Calculated properties

According to GGA-PBEsol, MnFe2Co3P3 (Amm2) has an average bond length from Fe to its 11 closest atoms of 2.515 Å.